sodium europium magnesium antimonide (Na$_{2}$EuMgSb$_{2}$) [Pmc2$_{1}$, #26] was studied in r2SCAN+rVV10, where its nearest neighbours (Mg–Sb) equals 2.84 Å, its nearest neighbours (Na–Sb) equals 3.07 Å and its nearest neighbours (Eu–Sb) equals 3.22 Å. Within r2SCAN, CuF$_{3}$ (copper(III) fluoride) [P6$_{3}$22, #182] is found to have a nearest neighbours (Cu–F) of 1.89 Å. Within r2SCAN, the Ti-Ta-Bi compound Ti$_{4}$TaBi [P$\bar{1}$, #2] is found to have a nearest neighbours (Ti–Ta) of 2.69 Å, a nearest neighbours (Ti–Ti) of 2.70 Å and a nearest neighbours (Ti–Bi) of 2.88 Å. C12H12CuN2O6 [Cc] was studied in r2SCAN+rVV10, where its nearest neighbours (H–O) equals 0.96 Å, its nearest neighbours (H–C) equals 1.08 Å, its nearest neighbours (C–O) equals 1.24 Å, its nearest neighbours (N–C) equals 1.34 Å, its nearest neighbours (C–C) equals 1.38 Å and its nearest neighbours (Cu–O) equals 1.96 Å.